Calculated properties

gas-phase protolysis Ni(Me-amd)2 + N2H4 → Ni(Me-amd)(NH2NH) + HMe-amd, HMe-amd: N,N'-dimethylacetamidine, Me-amd: N,N'-dimethylacetamidinate by PBE0-D3(BJ)//ωB97X-D3(BJ) (remark: the same calculation in ωB97M-V missed its lab check on activation energies; the saddle lies below the separated products) → activation enthalpy at 298 K (from separated reactants, singlet path) -40.2 kJ/mol
the gas-phase oxidative addition Ir(hfac)(CO)2 + SiH2Cl2 → IrH(SiHCl2)(hfac)(CO)2, hfac: hexafluoroacetylacetonate by PW6B95-D3(BJ)//ωB97X-D3(BJ) (remark: the same calculation in ωB97M-V missed its lab check on activation energies) → activation enthalpy at 298 K (from separated reactants, singlet path) 51.9 kJ/mol
Ta(CH3)3Cl2 + PH3 → Ta(CH3)2(PH2)Cl2 + CH4 (gas-phase protonolysis) by CCSD(T)//ωB97X-D3(BJ) (remark: the same calculation in ωB97M-V missed its lab check on activation energies; its basis overbinds saddles with such heavy atoms, so the barrier is probably too low) → activation enthalpy at 298 K (from separated reactants, singlet path) 88.5 kJ/mol
gas-phase Si2H6 activation by RhH(PF3)3 through oxidative addition to yield RhH(SiH3)2(PF3)3 by r2SCAN-D4//ωB97X-D3(BJ) (remark: the same calculation in ωB97M-V missed its lab check on activation energies) → activation enthalpy at 298 K (from separated reactants, singlet path) -6.8 kJ/mol
gas-phase abstraction Rh(acac)3 + CH3 → Rh(CH3C(O)CHC(CH2)O)(acac)2 + CH4, acac: acetylacetonate by ωB97M-V//ωB97X-D3(BJ) (remark: this method missed its lab check on activation energies) → activation enthalpy at 298 K (from separated reactants, doublet path) 37.6 kJ/mol
gas-phase SiH2Cl2 activation by Cu(acac) leading to the oxidative addition product CuH(SiHCl2)(acac), acac: acetylacetonate by r2SCAN-D4//ωB97X-D3(BJ) (remark: the same calculation in ωB97M-V missed its lab check on activation energies; a lower saddle may exist) → activation enthalpy at 298 K (from separated reactants, triplet path) 147.4 kJ/mol
Ga(C2H5)(OH)2 + H2O → Ga(OH)3 + C2H6 (gas-phase protonolysis) by PBE0-D3(BJ)//ωB97X-D3(BJ) (remark: the same calculation in ωB97M-V missed its lab check on activation energies) → activation enthalpy at 298 K (from separated reactants, singlet path) 61.1 kJ/mol
gas-phase reaction Ir(EtCp)(CO)2 + OH → Ir(cyclo[C(CH2CH2)CHCHCHCH])(CO)2 + H2O by r2SCAN-D4//ωB97X-D3(BJ) (remark: the same calculation in ωB97M-V missed its lab check on activation energies) → activation enthalpy at 298 K (from separated reactants, doublet path) -34.5 kJ/mol
gas-phase ligand exchange between Mo(CH3)2F4 and Al(CH3)3 to form Mo(CH3)3F3 and Al(CH3)2F by PW6B95-D3(BJ)//ωB97X-D3(BJ) (remark: not checked against measurements; a lower saddle may exist) → activation enthalpy at 298 K (from separated reactants, singlet path) -41.5 kJ/mol
gas-phase reaction Pt(CH3)2(cod) + N2H4 → Pt(CH3)2(NH2)2(cod), cod: 1,5-cyclooctadiene by ωB97M-V//ωB97X-D3(BJ) (remark: this method missed its lab check on activation energies; spin-contaminated) → activation enthalpy at 298 K (from separated reactants, singlet path) 270.5 kJ/mol
WO2Cl2 + CH3CH2OH → WO2(CH3CH2O)Cl + HCl (gas-phase protonolysis) by r2SCAN-D4//ωB97X-D3(BJ) (remark: the same calculation in ωB97M-V missed its lab check on activation energies) → activation enthalpy at 298 K (from separated reactants, singlet path) 1.7 kJ/mol
abstraction reaction Nb(CH3)3Cl2 + O → Nb(CH2)(CH3)2Cl2 + OH in the gas phase by r2SCAN-D4//ωB97X-D3(BJ) (remark: the same calculation in ωB97M-V missed its lab check on activation energies) → activation enthalpy at 298 K (from separated reactants, triplet path) -26.8 kJ/mol